- monoclinic Ga2O3, missing O atom, charge +1, spin 1/2, on the O site with 3 Ga at a mean 1.91 Å, about Cs symmetry, nucleus: O with 4 Ga at 1.92 to 2.09 Å, 4.23 Å from the atom with the most spin: DD-PBE0 on HSE06 geometries (remark: this charge is never the stable one) isotropic ¹⁷O hyperfine coupling a -23.8 MHz, axial ¹⁷O hyperfine coupling b (A∥ = a + 2b) -2.51 MHz, quadrupole coupling eQVzz/h of ¹⁷O -2.61 MHz, net spin on the atom (in its Voronoi cell) 0.019 electrons
- Al5W in P6322, W on Al's site paired with one Al vacancy: GGA-PBEsol (remark: not checked against measurements) binding energy (positive if they attract) (Al vacancy and W on Al's site) 0.23 eV
- Co in Fm-3m, free-standing 0.61 nm diameter [110] nanowire, periodic cell of 7 atoms, current parallel to the wire, at 300 K: r²SCAN on rescaled PBEsol geometries (remark: not checked against measurements; a lower magnetic state may have been missed) ballistic conductance (Fermi level shifted by -0.2 eV) 5.82 G₀, ballistic conductance (Fermi level shifted by -0.1 eV) 5.24 G₀, ballistic conductance (Fermi level shifted by +0.1 eV) 6.00 G₀, ballistic conductance (Fermi level shifted by +0.2 eV) 6.57 G₀
- SiC in P63mc, Al on Si's site at the threading edge (a-type) dislocation, 4H polytype, Burgers vector 1/3⟨11-20⟩, line along [0001], glide plane (1-100), lowest core structure found, one defect per 10.1 Å of line: HSE06 on r²SCAN geometries (remark: the same calculation in r2SCAN missed its lab check in Si; may not be converged with the cell's size; a better reconstructed core would probably bind less) binding energy to the dislocation (positive if they attract, Fermi level 0.97 eV above the valence band) 1.71 eV, binding energy to the dislocation (positive if they attract, Fermi level 1.89 eV above the valence band) 1.34 eV